DFT results

1. CsInBiSb₃ (No. 62): r²SCAN+rVV10 volume 38 Å³ per atom